r²SCAN predicts that Au7GaBi2 (space group P-4m2) has an unsigned quadrupole coupling constant (QCC) of Bi of 145 MHz and a highest pure quadrupole resonance frequency of bismuth of 24.1 MHz.
r²SCAN predicts that Zr2Cu2Sn (space group Cmmm) has an unsigned quadrupole coupling constant (QCC) of Cu of 22.1 MHz, a highest pure quadrupole resonance frequency of copper of 12.4 MHz, a Sn-site V_zz of 16.1 ×10²¹ V/m² and an electric field gradient asymmetry η at the tin nucleus of 0.02.